DFT results

* MgNbB4 (space group P6/mmm): r2SCAN meta-GGA electrical resistivity of a square nanowire 8 nm wide at 300 K (r2SCAN) 24.5 μΩ-cm
* BaRh3Ga2 (space group P6/mmm): r2SCAN meta-GGA electrical resistivity of a square nanowire 8 nm wide at 300 K (r2SCAN) 9.2 μΩ-cm
* MgAuSb (space group F-43m): r2SCAN meta-GGA electrical resistivity of a square nanowire 8 nm wide at 300 K (r2SCAN) 89.0 μΩ-cm
* LaZn2Si2 (space group I4/mmm): r2SCAN meta-GGA electrical resistivity of a square nanowire 8 nm wide at 300 K (r2SCAN) 19.6 μΩ-cm
* RbNb6S8 (space group P-6): r2SCAN meta-GGA electrical resistivity of a square nanowire 8 nm wide at 300 K (r2SCAN) 71.5 μΩ-cm
* LiNi2P2 (space group I4/mmm): r2SCAN meta-GGA electrical resistivity of a square nanowire 8 nm wide at 300 K (r2SCAN) 34.0 μΩ-cm
* Zr4CN3 (space group P6_3/mmc): r2SCAN meta-GGA electrical resistivity of a square nanowire 8 nm wide at 300 K (r2SCAN) 19.3 μΩ-cm
* Sc8N7 (space group Fm-3m): r2SCAN meta-GGA electrical resistivity of a square nanowire 8 nm wide at 300 K (r2SCAN) 54.6 μΩ-cm
* YNi4P2 (space group P4_2/mnm): r2SCAN meta-GGA electrical resistivity of a square nanowire 8 nm wide at 300 K (r2SCAN) 52.1 μΩ-cm
* RbAg2Au3 (space group Cmmm): r2SCAN meta-GGA electrical resistivity of a square nanowire 8 nm wide at 300 K (r2SCAN) 18.8 μΩ-cm
* Rh6Sn5Bi (space group P-6): r2SCAN meta-GGA electrical resistivity of a square nanowire 8 nm wide at 300 K (r2SCAN) 7.8 μΩ-cm
* CrV3N4 (space group P-6m2): r2SCAN meta-GGA electrical resistivity of a square nanowire 8 nm wide at 300 K (r2SCAN) 14.7 μΩ-cm
* Zr3BeB5 (space group P-62m): r2SCAN meta-GGA electrical resistivity of a square nanowire 8 nm wide at 300 K (r2SCAN) 24.3 μΩ-cm
* Sc4Mg9N3 (space group R-3m): r2SCAN meta-GGA electrical resistivity of a square nanowire 8 nm wide at 300 K (r2SCAN) 21.1 μΩ-cm, phonon-limited resistivity–density product at 300 K 35.5 μΩ cm g/cm³
* Ti6ReN4 (space group I4/mmm): r2SCAN meta-GGA electrical resistivity of a square nanowire 8 nm wide at 300 K (r2SCAN) 34.6 μΩ-cm
* NbB2 (niobium diboride) (space group I4_1/amd): r2SCAN meta-GGA electrical resistivity of a square nanowire 8 nm wide at 300 K (r2SCAN) 16.4 μΩ-cm
* SrCuZn2 (space group Cmcm): r2SCAN meta-GGA electrical resistivity of a square nanowire 8 nm wide at 300 K (r2SCAN) 20.8 μΩ-cm
* Sc6ZrN7 (space group C2/m): r2SCAN meta-GGA electrical resistivity of a square nanowire 8 nm wide at 300 K (r2SCAN) 33.0 μΩ-cm
* SmPd5Zn2 (space group I4/mmm): r2SCAN meta-GGA electrical resistivity of a square nanowire 8 nm wide at 300 K (r2SCAN) 29.8 μΩ-cm
* Ag3Au2In (space group R32): r2SCAN meta-GGA electrical resistivity of a square nanowire 8 nm wide at 300 K (r2SCAN) 20.3 μΩ-cm
* Sc3CuAl7Ge (space group Pmmm): r2SCAN meta-GGA electrical resistivity of a square nanowire 8 nm wide at 300 K (r2SCAN) 27.3 μΩ-cm
* ordered Hf0.5Ti1.5B2C (space group R3m): r2SCAN meta-GGA electrical resistivity of a square nanowire 8 nm wide at 300 K (r2SCAN) 35.5 μΩ-cm
* Ni3CuBe4 (space group Im-3m): r2SCAN meta-GGA electrical resistivity of a square nanowire 8 nm wide at 300 K (r2SCAN) 18.1 μΩ-cm
* Zr5Zn2 (space group I4/mmm): r2SCAN meta-GGA electrical resistivity of a square nanowire 8 nm wide at 300 K (r2SCAN) 60.4 μΩ-cm
* ScMg8N2 (space group P-3m1): r2SCAN meta-GGA electrical resistivity of a square nanowire 8 nm wide at 300 K (r2SCAN) 16.3 μΩ-cm
* Lu3HfCu4Sn4 (space group P-43m): r2SCAN meta-GGA electrical resistivity of a square nanowire 8 nm wide at 300 K (r2SCAN) 40.9 μΩ-cm
* Sc3ZnAl7Ge (space group P-1): r2SCAN meta-GGA electrical resistivity of a square nanowire 8 nm wide at 300 K (r2SCAN) 27.5 μΩ-cm
* Li2PdAu (space group Fm-3m): r2SCAN meta-GGA electrical resistivity of a square nanowire 8 nm wide at 300 K (r2SCAN) 14.8 μΩ-cm
* Nb5C4N (space group C2/m): r2SCAN meta-GGA electrical resistivity of a square nanowire 8 nm wide at 300 K (r2SCAN) 45.5 μΩ-cm
* Mg3Zr9C2N10 (space group P-3m1): r2SCAN meta-GGA electrical resistivity of a square nanowire 8 nm wide at 300 K (r2SCAN) 41.6 μΩ-cm
* CuS2 (space group Pa-3): r2SCAN meta-GGA electrical resistivity of a square nanowire 8 nm wide at 300 K (r2SCAN) 43.2 μΩ-cm
* LiZn3 (space group P6_3/mmc): r2SCAN meta-GGA electrical resistivity of a square nanowire 8 nm wide at 300 K (r2SCAN) 17.2 μΩ-cm